Crystal; Space group; Method; Result
Zn2InOF5; Cmmm; r²SCAN+rVV10; "electrons' distance to the next band at their edge 2.85 eV; holes' least distance to the next band, among the states near their edge 0.75 eV; hole mass in the lightest direction 1.93 mₑ; distance from the holes' edge to the other spin's 0.00 eV; holes' distance to the next band at their edge 1.02 eV"
Mg₄HfN₄ (magnesium hafnium nitride); I4̄, #82; DFT (r2SCAN); "electrons' distance to the next band at their edge 3.34 eV; holes' least distance to the next band, among the states near their edge 0.04 eV; hole mass in the lightest direction 2.94 mₑ; hole mass in the heaviest direction 12.14 mₑ; distance from the holes' edge to the other spin's 0.00 eV; holes' distance to the next band at their edge 0.20 eV"
Cd4SeS3; I-42m; DFT (r2SCAN); "electrons' distance to the next band at their edge 2.38 eV; holes' least distance to the next band, among the states near their edge 0.00 eV; hole mass in the lightest direction 0.87 mₑ; hole mass in the heaviest direction 0.88 mₑ; distance from the holes' edge to the other spin's 0.00 eV; holes' distance to the next band at their edge 0.00 eV"
Rb₄TeO₅; P1̄, #2; DFT (r2SCAN); "electrons' distance to the next band at their edge 1.95 eV; holes' least distance to the next band, among the states near their edge 0.01 eV; hole mass in the lightest direction 3.54 mₑ; distance from the holes' edge to the other spin's 0.00 eV; holes' distance to the next band at their edge 0.18 eV"
In₂TeS₄; I4/m, #87; r²SCAN+rVV10; "electrons' distance to the next band at their edge 1.13 eV; holes' least distance to the next band, among the states near their edge 0.36 eV; hole mass in the lightest direction 2.25 mₑ; hole mass in the heaviest direction 2.77 mₑ; distance from the holes' edge to the other spin's 0.00 eV; holes' distance to the next band at their edge 0.42 eV"